The (B_Si–V_Si) defect complex in 4H-carborundum (P63mc) (hh configuration (hexagonal Si site + hexagonal Si site), total magnetic moment 2 μB for q = -1 and 3 μB for q = -2, metastable configuration for q = -1) was studied in DFT (r2SCAN) (remark: may be a broken-symmetry spin state; the spin is unsure; the pair isn't bound at some charges; this method missed its lab check), where its transition level above valence band (-1/-2) equals 1.38 eV and its transition level below conduction band (-1/-2) equals 1.23 eV. Within HISS, the Li_Hf defect in monoclinic hafnium dioxide (spin state with total moment 1 μB for defect charge 0 and 0 μB for defect charge -1) (remark: this method missed its lab check) is found to have a transition level above valence band (0/-1) of 1.98 eV and a transition level below conduction band (0/-1) of 4.59 eV. Within DD-r2SCAN, the (C_Si–N_Si) defect complex in c-elemental silicon (most stable configuration of each charge state) is found to have a transition level above valence band (0/-1) of 0.56 eV, a pressure coefficient of the transition level's height above the valence band (0/-1) of -14 meV/GPa and a pressure coefficient of the transition level's depth below the conduction band (0/-1) of -3 meV/GPa. Within DD-r2SCAN, vanadium (V, which isn't a vacancy) on Si's site in β-Si3N4 (P63/m) (net spin 1 μB at charge 0 and 2 μB at charge -1) is found to have a transition level above valence band (0/-1) of 2.97 eV and a transition level below conduction band (0/-1) of 3.99 eV. substitutional Co on the Mo site in freestanding 2H-MoS2 monolayer was studied in dielectric-dependent range-separated hybrid r2SCAN (remark: such values missed their lab check), where its transition level above valence band (+2/+1) equals -0.20 eV, its transition level below conduction band (+2/+1) equals 2.95 eV, its transition level relative to the vacuum level (+2/+1) equals -6.86 eV, its transition level above valence band (+1/0) equals 0.75 eV, its transition level below conduction band (+1/0) equals 2.00 eV and its transition level relative to the vacuum level (+1/0) equals -5.91 eV. Within DD-RSH-CAM, the Ir_In defect in IGZO (ZnInGaO4) (R3m) (remark: spin-orbit coupling matters here, and is left out; less sure for a partly filled d or f shell; the host's gap may be too wide) is found to have a transition level above valence band (+2/+1) of 1.77 eV, a transition level below conduction band (+2/+1) of 2.70 eV, a transition level above valence band (+1/0) of 2.88 eV and a transition level below conduction band (+1/0) of 1.58 eV. Interstitial Ru in anatase TiO2 (I41/amd) was studied in DD-RSH-CAM (remark: a lower state may be missing; less sure for a partly filled d or f shell; the guest may have taken a host atom's site; this method missed its lab check), where its transition level above valence band (+5/+4) equals 2.07 eV, its transition level below conduction band (+5/+4) equals 2.59 eV, its transition level above valence band (+4/+3) equals 2.67 eV and its transition level below conduction band (+4/+3) equals 1.99 eV. Sn on W's site in 2H-WSe2 (P63/mmc) was studied in hybrid DFT (HSE06) (remark: a charge may not be stable), where its transition level above valence band (+1/0) equals 0.03 eV and its transition level below conduction band (+1/0) equals 1.48 eV. The V_Si defect in hafnium orthosilicate (HfSiO4) (I41/amd) (spin state with total moment 2 μB for defect charge 0 and 1 μB for defect charge -1) was studied in DFT (r2SCAN) (remark: the same atoms are lower as another defect; this method missed its lab check), where its transition level above valence band (0/-1) equals 1.63 eV and its transition level below conduction band (0/-1) equals 4.37 eV. Within hybrid DFT (HSE06), the V_N defect in wurtzite gallium(III) nitride (spin state with total moment 0 μB for defect charge +3 and 1 μB for defect charge +2) (remark: one charge is never the lowest (negative U)) is found to have a transition level above valence band (+3/+2) of 0.49 eV and a transition level below conduction band (+3/+2) of 2.72 eV. Within r2SCAN with HSE06 band edges, the Si_i defect in ordered Hf0.5Zr0.5O2 (P21) (chemically ordered alloy) (remark: a lower state may be missing; the host's gap may be too narrow) is found to have a transition level above valence band (+2/0) of 4.21 eV, a transition level below conduction band (+2/0) of 1.50 eV, a transition level above valence band (0/-2) of 4.80 eV and a transition level below conduction band (0/-2) of 0.91 eV. Within r2SCAN with HSE06 band edges, interstitial H in Al7BN8 (Cm) (an ordered alloy) (remark: a lower state may be missing; the host's gap may be too narrow) is found to have a transition level above valence band (+1/-1) of 3.53 eV and a transition level below conduction band (+1/-1) of 1.56 eV. the F adatom on freestanding monolayer buckled arsenene was studied in rev-vdW-DF2 (remark: such values missed their lab check), where its transition level above valence band (0/-1) equals 0.86 eV, its transition level below conduction band (0/-1) equals 0.70 eV and its transition level relative to the vacuum level (0/-1) equals -4.63 eV. The V_Al defect in alpha-aluminium oxide (total magnetic moment 2 μB for q = +1 and 3 μB for q = 0, metastable configuration at q = +1) was studied in HISS (remark: may be a broken-symmetry spin state; the spin is unsure; this method missed its lab check), where its transition level above valence band (+1/0) equals 1.48 eV and its transition level below conduction band (+1/0) equals 7.96 eV. Within r2SCAN+rVV10 with spin–orbit coupling, La on W's site in free-standing monolayer 2H-WS2 (remark: such values missed their lab check) is found to have a transition level above valence band (+1/0) of -0.23 eV, a transition level below conduction band (+1/0) of 1.94 eV, a transition level relative to the vacuum level (+1/0) of -5.95 eV, a transition level above valence band (0/-1) of 0.70 eV, a transition level below conduction band (0/-1) of 1.01 eV and a transition level relative to the vacuum level (0/-1) of -5.02 eV. Within DD-RSH-CAM, the W_i defect in B3 aluminium antimonide (remark: a lower state may be missing; spin-orbit coupling matters here, and is left out; a less sure level; less sure for a partly filled d or f shell; a charge may not be stable; this method missed its lab check) is found to have a transition level above valence band (+2/+1) of 0.20 eV and a transition level below conduction band (+2/+1) of 1.59 eV. Interstitial Ta in YAG (Y3Al5O12) (Ia-3d) was studied in hybrid DFT (HSE06) (remark: a lower state may be missing; spin-orbit coupling matters here, and is left out; less sure for a partly filled d or f shell; the host's gap may be too narrow; this method missed its lab check), where its transition level above valence band (+4/+3) equals 3.91 eV, its transition level below conduction band (+4/+3) equals 2.39 eV, its transition level above valence band (+3/+2) equals 4.54 eV, its transition level below conduction band (+3/+2) equals 1.75 eV, its transition level above valence band (+2/+1) equals 5.14 eV and its transition level below conduction band (+2/+1) equals 1.16 eV. Fe on Zr's site in monoclinic ZrO2 (P21/c) (in its lowest form at each charge) was studied in DFT (r2SCAN) (remark: the spin is unsure; not checked against measurements), where its transition level above valence band (0/-1) equals 0.69 eV, its pressure coefficient of the transition level's height above the valence band (0/-1) equals 8 meV/GPa and its pressure coefficient of the transition level's depth below the conduction band (0/-1) equals -7 meV/GPa. Co on In's site in bixbyite In2O3 (Ia-3) (in its lowest form at each charge) was studied in DFT (r2SCAN) (remark: its two charges lie on unlike sites or axes; one charge would lose its carrier to a band; not checked against measurements), where its transition level above valence band (0/-1) equals 1.72 eV, its pressure coefficient of the transition level's height above the valence band (0/-1) equals 23 meV/GPa and its pressure coefficient of the transition level's depth below the conduction band (0/-1) equals 11 meV/GPa. Within hybrid DFT (HSE06), the Zn_i defect in α-quartz silicon dioxide (P3221) (remark: a lower state may be missing; the host's gap may be too narrow; this method missed its lab check) is found to have a transition level above valence band (0/-2) of 6.96 eV and a transition level below conduction band (0/-2) of 0.86 eV. The (Y_Al–V_Al) defect complex in wurtzite aluminium nitride (P63mc) (total magnetic moment 2 μB for q = +1 and 3 μB for q = 0, metastable configuration at q = +1) was studied in DD-r2SCAN (remark: the same atoms are lower as another defect; may be a broken-symmetry spin state; the spin is unsure), where its transition level above valence band (+1/0) equals 1.42 eV and its transition level below conduction band (+1/0) equals 5.23 eV. an adatom of Cl on free-standing monolayer 1T-HfSe2 was studied in rev-vdW-DF2 (remark: a shallow level, mostly set by the cell's size; depends on the cell's size; one charge is never the lowest in HSE06 (negative U); such values missed their lab check), where its transition level above valence band (0/-1) equals 0.18 eV, its transition level below conduction band (0/-1) equals 0.39 eV and its transition level relative to the vacuum level (0/-1) equals -5.51 eV. Within DD-RSH-CAM + a hydrogenic model with r2SCAN's band mass, a vanadium atom occupying an In lattice site in wurtzite indium(III) nitride (remark: an unsure finite-size correction; less sure for a partly filled d or f shell; this method missed its lab check) is found to have a transition level above valence band (+2/+1) of 0.66 eV, a transition level below conduction band (+2/+1) of 0.02 eV, a transition level above valence band (+1/0) of 0.68 eV and a transition level below conduction band (+1/0) of 0.00 eV. Within hybrid DFT (HSE06), isolated Y adatom on an unsupported hBN monolayer (remark: the electrons may not be bound; such values missed their lab check) is found to have a transition level above valence band (0/-1) of 5.34 eV and a transition level relative to the vacuum level (0/-1) of -1.23 eV. Br on Te's site in free-standing monolayer 2H-MoTe2 was studied in r2SCAN+rVV10 (remark: such values missed their lab check), where its transition level above valence band (+1/0) equals 0.75 eV, its transition level below conduction band (+1/0) equals 0.43 eV, its transition level relative to the vacuum level (+1/0) equals -4.33 eV, its transition level above valence band (0/-1) equals 1.29 eV, its transition level below conduction band (0/-1) equals -0.12 eV and its transition level relative to the vacuum level (0/-1) equals -3.79 eV.